With PET-OMat-S (machine-learned potential), we obtain for Ba3HfTi2O9 (space group Amm2) a volume of 14.1 Å³/atom. Calculations on CrPd3 (space group I4/mmm) (-1.6% biaxial strain in the (001) plane) with PBEsol+DMFT yield a theoretical band gap of 0.00 eV. With r²SCAN, we obtain for TaNb2Si6 (space group I212121) (I212121 order with 67% unlike pairs) a theoretical band gap of 0.00 eV. Calculations on C16H4Cl4N4 (space group P-1) (at 0.5 GPa) with HSE12s yield a theoretical smallest direct gap of 2.298 eV. Calculations on Ta5CoRu5Pt (space group Imm2) (+4.5% shear strain between [010] and [001]) with r²SCAN yield a mean distance to the nearest neighbour of 2.601 Å, a shortest distance from Ru to its first shell of neighbours of 2.566 Å and a longest distance from Ru to its first shell of neighbours of 3.149 Å. Calculations on TiB12 (space group Fm-3m) with HSE06 (remark: doubtful: it includes the strain energy of another functional's geometry) yield an energy of formation of -0.08 eV/atom. With r²SCAN, we obtain for Sc6HfZr (space group Pmm2) a lattice constant a of 5.118 Å, a lattice constant b of 6.588 Å, a lattice constant c of 5.713 Å, a density of 4.651 g/cm³ and a mean distance to the nearest neighbour of 3.178 Å. Calculations on Fe2C (diiron carbide) (space group I4/mcm) (at 8 GPa) with GGA-PBEsol yield a volume of 8.2 Å³/atom. With HSE06, we obtain for Ga2O6BrCl (space group R3m) a volume of 18.4 Å³/atom. Calculations on Pd3InSn2 (space group P-6m2) (at 3 GPa) with r²SCAN yield a lattice constant a of 5.574 Å, a lattice constant c of 4.459 Å, a density of 9.292 g/cm³, a mean distance to the nearest neighbour of 2.755 Å, a shortest distance from Sn to its first shell of neighbours of 2.747 Å and a longest distance from Sn to its first shell of neighbours of 2.787 Å. With GGA-PBEsol, we obtain for Pd5Al3 (space group Cmmm) an energy of formation of -0.86 eV/atom. With r²SCAN, we obtain for Al2PbZrO6 (space group R3) (R3 order with 23% unlike pairs) a theoretical band gap of 3.23 eV. With HSE06, we obtain for CrGaF6 (space group R-3) a largest spin moment on one atom of 2.857 μB. With HSE06+D3(BJ), we obtain for CuOBr (space group Pna21) a volume of 19.3 Å³/atom. With GGA-PBEsol, we obtain for W2Ru5Cu (space group Amm2) a bulk modulus of 321 GPa. With LDA, we obtain for YFeO3 (yttrium orthoferrite) (space group R-3c) a net moment of 0.69 μB/atom. Measurements on TiO2 (phase not stated) find a formation enthalpy of -939.7 kJ/mol (298.15 K). With LDA, we obtain for TiO2 (titanium dioxide) (space group P6_222) (started as P6222) an energy of formation of -3.17 eV/atom. With RPA@r2SCAN, we obtain for half-Heusler TiNiPb (space group F-43m) an energy of formation of -0.29 eV/atom. With vdW-DF2, we obtain for MnFe5Co2 (space group Pmmm) a net moment of 2.17 μB/atom. With r2SCAN+rVV10, we obtain for V4GaC2As (space group P-6m2) (remark: doubtful: it includes the strain energy of another functional's geometry) an energy of formation of -0.62 eV/atom. With MACE-MPA-0 (machine-learned potential), we obtain for TaWMo4CuIr (space group Pmm2) a lowest optical phonon at the zone centre (negative if imaginary) of 57.02 cm⁻¹. With rev-vdW-DF2, we obtain for CrFeSe2F2 (space group Pm) a theoretical band gap of 0.00 eV. With r²SCAN, we obtain for FeMnPtAu5 (space group Pmm2) a density of states within about 0.2 eV of the Fermi level of 0.408 states/eV per atom, a spin polarisation near the Fermi level of -37.48 %, a shear modulus (Hill average) of 27.66 GPa, a Young's modulus (Hill average) of 78.26 GPa, a largest spin moment on one atom of 4.275 μB and a Poisson's ratio (Hill average) of 0.415. Calculations on SrPbPI (space group Pmm2) with HISS yield a theoretical smallest direct gap of 1.853 eV and a median energy of the optical transitions of 4.533 eV.